Calculated properties

r2SCAN on HSE06 geometries gives hafnium substituting for aluminum neighboring calcium substituting for aluminum (HfAl–CaAl) in sapphire (Al2O3) (charge +2, spin 1, about C1 symmetry, nucleus: O with 4 Al at 1.87 to 2.20 Å and 1 O at 2.14 Å, with the most spin) an electric quadrupole interaction constant eQV_zz/h of O-17 of -7.82 MHz and a Voronoi spin population of the atom of 0.472 electrons.
r2SCAN on HSE06 geometries predicts that nitrogen substituting for oxygen neighboring calcium substituting for hafnium (NO–CaHf) in monoclinic HfO2 (space group P21/c) (charge +1, spin 1, on the O site with 3 Hf at a mean 2.08 Å, about C1 symmetry, nucleus: O with 4 Hf at 2.13 to 2.28 Å, 2.54 Å from the atom with the most spin) has an electric quadrupole interaction constant eQV_zz/h of O-17 of -1.02 MHz and a Voronoi spin population of the atom of 0.021 electrons.
PBEsol on HSE06 geometries gives a hafnium vacancy neighboring fluorine substituting for oxygen (VHf–FO) in hafnon (HfSiO4) (charge 0, spin 1/2, about C1 symmetry, nucleus: O with 1 Si at 1.61 Å and 2 Hf at 2.13 to 2.27 Å, 2.73 Å from the atom with the most spin) (remark: this charge is never the stable one; the sign means little, as η is near 1) an electric quadrupole interaction constant eQV_zz/h of O-17 of -2.20 MHz.